{"compound": "hafnium zirconate (HfZrO4)", "space_group": "No. 7", "system": "scandium–hydrogen complex (Sc_Hf–H_i), alloy with ordered site occupancy", "method": "r2SCAN", "transition level above valence band (+1/0) [eV]": -0.09, "transition level above valence band (0/-2) [eV]": 3.40}
{"compound": "lanthanum diarsenide (LaAs2)", "space_group": "No. 14", "system": "hydrogen interstitial (H_i)", "method": "HSE06", "transition level above valence band (+1/0) [eV]": 0.39, "transition level below conduction band (+1/0) [eV]": 0.01}
{"compound": "C6H4Ag2N8", "space_group": "No. 33", "system": "hydrogen vacancy (V_H), site 4a: 0.15 0.78 0.26", "method": "r2SCAN+rVV10 with HSE06 band edges", "transition level above valence band (+1/0) [eV]": 0.46, "transition level below conduction band (+1/0) [eV]": 2.39, "transition level above valence band (0/-1) [eV]": 1.41, "transition level below conduction band (0/-1) [eV]": 1.43}
{"compound": "NASICON-type rubidium zirconium phosphate", "system": "nitrogen-on-oxygen substitution (N_O), crystallographic site 36f, atomic coordinates (0.05, 0.21, 0.2)", "method": "HSE06", "transition level above valence band (+1/0) [eV]": 1.59, "transition level below conduction band (+1/0) [eV]": 4.73, "transition level above valence band (0/-1) [eV]": 2.60, "transition level below conduction band (0/-1) [eV]": 3.73}
{"compound": "Ca2GeSiN4", "space_group": "No. 82", "system": "calcium vacancy (V_Ca), direct coordinates 0 0.5 0.25, Wyckoff symbol 2c", "method": "HSE06", "transition level above valence band (-1/-2) [eV]": 0.81, "transition level below conduction band (-1/-2) [eV]": 4.20}
{"compound": "In3AsP2", "space_group": "No. 9", "system": "selenium-on-phosphorus substitution (Se_P), site 4a: 0.38 0.42 0.13", "method": "DD-RSH-CAM", "transition level above valence band (+1/0) [eV]": 1.12, "transition level below conduction band (+1/0) [eV]": 0.00}
{"compound": "cubic Y2O3", "space_group": "Ia-3", "system": "Y vacancy", "method": "r2SCAN", "remark": "the host may rearrange around v_Y(+2); the host may rearrange around v_Y(+1); a lower state of v_Y(+2) may be missing", "transition level above valence band (+2/+1) [eV]": -0.08}
{"compound": "Sr2ZrO4", "space_group": "Pbam", "system": "interstitial O", "method": "r2SCAN with HSE06 band edges", "remark": "further charges may be stable", "transition level above valence band (+1/0) [eV]": 1.04, "transition level below conduction band (+1/0) [eV]": 4.07, "transition level above valence band (0/-2) [eV]": 2.17, "transition level below conduction band (0/-2) [eV]": 2.94}